DFT results

| Crystal | Space group | Case | Method | Remark | Result |
|---|---|---|---|---|---|
| P$_4$SeTe$_5$ | C2/m, No. 12 | - | LDA | doubtful | density of electronic states g(E) within roughly 0.2 eV on either side of the Fermi level 0.397 states/eV per atom |
| Ge$_3$C | R3m, No. 160 | -1.5% uniaxial strain parallel to [11$\bar{2}$0] | HSE06 | - | density of electronic states g(E) within roughly 0.2 eV on either side of the Fermi level 0.080 states/eV per atom |
| TaVN2 | Pmm2 | - | HISS+SOC | - | density of electronic states g(E) within roughly 0.2 eV on either side of the Fermi level 0.024 states/eV per atom |
| ZrAuCuIn | F$\bar{4}$3m, No. 216 | keeping the ZrIrCuIn lattice | HSE03 | - | density of electronic states g(E) within roughly 0.2 eV on either side of the Fermi level 0.315 states/eV per atom; mean magnitude of the group velocity on the Fermi surface 7.311 10⁵ m/s |
| Ga$_3$NPSb | P3m1, No. 156 | - | PBEsol | doubtful | density of electronic states g(E) within roughly 0.2 eV on either side of the Fermi level 0.209 states/eV per atom |
| LaPtSi$_3$ | I4mm, No. 107 | keeping the LaPtGe$_3$ lattice | N12 | - | density of electronic states g(E) within roughly 0.2 eV on either side of the Fermi level 0.324 states/eV per atom |
| YSc2GaO | P4/mmm | - | WC | - | density of electronic states g(E) within roughly 0.2 eV on either side of the Fermi level 0.679 states/eV per atom |
| La$_2$BiSb | P4/mmm, No. 123 | - | r2SCAN | - | density of electronic states g(E) within roughly 0.2 eV on either side of the Fermi level 0.072 states/eV per atom |
| ZrNbAs | I4/mmm, No. 139 | - | HSE06 | doubtful: the k-mesh, or the interpolation on it, may be too coarse | density of electronic states g(E) within roughly 0.2 eV on either side of the Fermi level 0.473 states/eV per atom |
| WMo$_3$N$_4$ | Cmm2, No. 35 | - | PBEsol+SOC | - | density of electronic states g(E) within roughly 0.2 eV on either side of the Fermi level 0.538 states/eV per atom |
| RbSi | P3m1 | - | LDA | - | density of electronic states g(E) within roughly 0.2 eV on either side of the Fermi level 0.355 states/eV per atom; mean magnitude of the group velocity on the Fermi surface 3.856 10⁵ m/s |
| Ta2Te | P4/nmm | - | vdW-DF3-opt2 | - | density of electronic states g(E) within roughly 0.2 eV on either side of the Fermi level 0.702 states/eV per atom |